First-principles data

r²SCAN+rVV10 gives a bcc W(110)/Pd₂Si(101̄0) junction (remark: the work of separation and contact potential missed their lab checks) a Φ(W) − Φ(Pd₂Si) of 0.03 eV.
r²SCAN+rVV10 gives a Sn(100)/Pd₄Se(100) junction (remark: the work of separation and contact potential missed their lab checks) a Φ(Sn) − Φ(Pd₄Se) of -0.93 eV.
r²SCAN+rVV10 gives a Cr(100)/MoN(101̄0) junction (remark: the work of separation and contact potential missed their lab checks) a Φ(Cr) − Φ(MoN) of -1.01 eV.
r²SCAN+rVV10 gives Fd-3m ZrW2(100) on Fd-3m Bi2Ru2O7(100) (remark: the work of separation missed its lab check) a Φ(ZrW₂) − Φ(Bi₂Ru₂O₇) of -0.63 eV.
r²SCAN+rVV10 predicts that I41/amd Mo2N(100) on Fd-3m LaNi2(111) has a Φ(Mo₂N) − Φ(LaNi₂) of 0.79 eV.